According to PBEsol, AlLa3 [Pm-3m] (remark: without LO-TO splitting) has a top optical phonon of 157 cm-1.
At the SCAN+rVV10 level, AlCNiRh2 [P4/mmm] shows a volume of 11.9 Å³/atom.